Computed values

F/Mo(110) at a coverage of 7.2 atoms/nm², recoil ejection of MoF from the surface, MoF with its shared ligands kicked outward normal to the surface, its Mo bonded to 10 surface Mo and 1 surface F atoms, its F atoms making 2 bonds to surface Mo, Mo 1.40 Å under the uppermost atom, 0.84 nm², 0 K, one run at 9.206 eV recoil
functional: r²SCAN molecular dynamics
atomic-sphere magnetic moment of the MoF group at t = 14.59 fs: 0.00 Bohr magnetons
atomic-sphere magnetic moment of the MoF group at t = 30.01 fs: 2.13 Bohr magnetons
atomic-sphere magnetic moment of the MoF group at t = 47.19 fs: 2.94 Bohr magnetons
atomic-sphere magnetic moment of the MoF group at t = 65.82 fs: 3.48 Bohr magnetons
atomic-sphere magnetic moment of the MoF group at t = 90.7 fs: 3.78 Bohr magnetons
atomic-sphere magnetic moment of the MoF group at t = 120.12 fs: 3.67 Bohr magnetons

Zn2SnO4 (P4122), Ti on Zn's site, on the 4a site with 6 O neighbours at a mean 2.13 Å
functional: r²SCAN with HSE06 band edges + a polaron self-interaction correction
remark: such peaks were too low in GaN; this method missed its lab check on levels
free-to-bound emission peak (radiative hole capture, initial q = +1): 1.64 eV

reaction WOF4* + Si* → WOF3* + SiF* on Si-terminated tetragonal WSi2(112) precovered with 12.9 O per nm², periodic surface cell of 1.24 square nanometres
functional: harmonic transition-state theory on r²SCAN+rVV10//rev-vdW-DF2
remark: the same calculation in rev-vdW-DF2 missed its lab check on clean surfaces' barriers; the surface itself rearranges; it may split as it lands; the layer rearranges into a higher form than its reference, and a lower one may exist; the barrier may be too high, as the path starts above the reactants' lowest state; may include a further rebuilding of the surface
log10 k_fwd (s⁻¹ per site, unit coverages) at 200 °C: -16.5
log10 k_fwd (s⁻¹ per site, unit coverages) at 300 °C: -11.3
log10 k_fwd (s⁻¹ per site, unit coverages) at 400 °C: -7.7

Zn diffusion along the Σ5 (310)[001] symmetric tilt grain boundary in fcc Rh
functional: DFT-r2SCAN
remark: this method missed its lab check; may depend on the cell's width
activation energy Q for diffusion parallel to [1-30], incl. any defect formation: 1.45 eV
activation energy in the easiest direction minus the bulk value: -2.03 eV
lowest grain-boundary diffusion activation energy relative to bulk, including the segregation energy: -2.17 eV

α-quartz silica, Ge_Si–S_O complex, most stable geometry for each charge state
functional: DFT-r2SCAN
remark: not checked against measurements
relaxation volume ΔV_rel of the 0 charge state: 24.4 Å^3
biaxial strain coefficient of the formation energy, (001) plane, tensile strain positive, charge state q = 0: -103 meV/%
strain sensitivity of the defect formation energy under [100] uniaxial tensile stress, signed minimum over orientations (q = 0): -74 meV/%
strain derivative of the defect formation energy for uniaxial stress along [100] (tensile strain positive), charge state 0, maximum over defect orientations: -24 meV/%

rearranged form of amorphous HfO2 with F, then modified (added HF: 1.7 per nm²), recoil ejection of HfF5 from the surface, 10.25 eV recoil along the outward surface normal applied to HfF5 as a unit, bridging ligands included, 1 Hf-O and 4 F-Hf surface bonds, Hf 1.84 Å beneath the topmost atom, 1.19 nm² supercell, T = 0 K, single MD trajectory, fragment taken as the kicked atoms with any ligands carried along, less any that detached
functional: r²SCAN molecular dynamics
remark: may be off, as the trajectory didn't conserve energy well; a learned potential made the glass
fragment rise at 20.8 fs: 0.53 Å
fragment rise at 43.3 fs: 1.02 Å
fragment rise at 71.8 fs: 1.51 Å
fragment rise at 103.3 fs: 2.01 Å
fragment rise at 140.8 fs: 2.51 Å
fragment rise at 184.3 fs: 3.14 Å

cubic indium(III) oxide, Mg_In–N_O complex, charge +2, spin 1, on the In site with 6 O at a mean 2.19 Å, about C1 symmetry, nucleus: O with 4 In at 2.16 to 2.23 Å, 2.84 Å from the atom with the most spin
functional: DFT-HSE06
principal component of A(¹⁷O) with the smallest absolute value: -1.50 MHz
intermediate-magnitude principal value of the ¹⁷O hyperfine tensor: -3.35 MHz
oxygen-17 hyperfine interaction tensor eigenvalue farthest from zero: -8.08 MHz
core-polarisation term of the isotropic ¹⁷O HFCC: 2.12 MHz

nickel disilicide (NiSi2) (#225), randomly distributed Cu_Si substitutional defects, c = 5.8/100 per lattice site, or 9% relative to Si sites only, static ions, directional average
functional: r²SCAN + Kubo-Greenwood on PBEsol geometries
remark: over 15% unsure, as the sampled cells differ
electrical resistivity in the T → 0 limit: 36.3 uOhm cm
specific residual resistivity of the defects ρ0/c: 6.3 μΩ cm per % of sites